First-principles data

Y(OH)₂Cl (P2₁/m, No. 11) | r2SCAN+rVV10 shifted to the HSE06 gap | direct absorption edge (α = 1 μm⁻¹) 7.06 eV | calculated optical absorption onset relative to Eg 0.86 eV | direct absorption edge (α = 10 μm⁻¹) 7.28 eV | α_direct at λ = 589 nm 0.00 per μm | theoretical maximum power conversion efficiency of a 0.5 μm thick solar cell from direct absorption 0.0 %
SrPbMnBr₆ (P-31c, No. 163) | r2SCAN+U+rVV10 shifted to the HSE06 gap | direct absorption edge (α = 1 μm⁻¹) 4.14 eV | calculated optical absorption onset relative to Eg 0.08 eV | direct absorption edge (α = 10 μm⁻¹) 4.46 eV | α_direct at λ = 589 nm 0.00 per μm | theoretical maximum power conversion efficiency of a 0.5 μm thick solar cell from direct absorption 0.0 %